First-principles data

| formula | space group | theory | transverse elastic wave velocity in the polycrystal [km/s] | Θ_D (elastic) [K] |
|---|---|---|---|---|
| Na2YSbO4 | P2/m | PBEsol | 3.148 | 433.4 |
| cubic Li8PoTe3 | #221 | PET-MAD-S 1.6 (machine-learned potential) | 2.166 | 249.3 |
| orthorhombic Mg3Hf2TiZr3Pd3 | #35 | PET-OMat-S (machine-learned potential) | 2.129 | 262.0 |
| Y6InBiO2 | Fm-3m | MACE-MPA-0 (machine-learned potential) | 2.205 | 259.7 |
| tetragonal Pt2CoIn | #123 | HSE06 | 2.042 | 272.9 |
| monoclinic YScInGaN4 | #6 | PET-MAD-S 1.6 (machine-learned potential) | 2.916 | 396.9 |
| monoclinic Ti4MoWAl6 | #12 | PET-OMAD-S (machine-learned potential) | 3.510 | 467.7 |
| monoclinic Fr2RbK3H6 | #8 | PET-MAD-S 1.6 (machine-learned potential) | 1.679 | 183.6 |
| tetragonal Ca10CuAg | #139 | PET-OMAD-S (machine-learned potential) | 2.184 | 223.0 |
| tetragonal Mn4Pt3Ni | #123 | PBEsol | 2.365 | 328.9 |
| triclinic BeCu2GeTeSe3 | #1 | PET-OMat-S (machine-learned potential) | 2.345 | 277.5 |
| Be3Zn3Te4Se2 | P1 | MACE-MPA-0 (machine-learned potential) | 2.401 | 275.6 |
| monoclinic In2AlGaTe3Se | #8 | PBEsol | 1.496 | 162.1 |
| La2MnZnN | P4/mmm | HSE06 | 2.812 | 332.4 |
| orthorhombic Cs2AgSb | #63 | GAM | 0.984 | 90.64 |
| Ba2BiSbO5 | P21 | PBEsol | 1.934 | 246.1 |